DFT results

monoclinic HfZrO$_4$ (hafnium zirconate) (Pc), nitrogen interstitial, polar orthorhombic phase, Hf and Zr in alternate (001) planes, charge -2, spin 1/2, about C1 symmetry, nucleus: O with 1 Zr at 2.05 Å and 2 Hf at 2.06 to 2.19 Å, 2.44 Å from the atom with the most spin by HSE06 (remark: this charge is never the stable one) → isotropic hyperfine parameter a for ¹⁷O -19.2 MHz, axial component of the ¹⁷O hyperfine tensor, (A∥ − A$_{iso}$)/2 -7.04 MHz, oxygen-17 quadrupole coupling constant (QCC) 1.23 MHz, EFG asymmetry parameter η 0.19, spin-up minus spin-down electron count in the atom's Voronoi cell 0.042 electrons, l = 0 projected spin population in the atom's PAW sphere 0.002 electrons
gas-phase electron-impact dissociative ionization e + SiCl$_2$(OH)$_2$ → SiCl$_2$(OH)⁺ + OH + 2e by ωB97M-V//ωB97X-D3(BJ) (remark: not checked against measurements) → thermochemical threshold E$_{th}$(0 K) 13.08 eV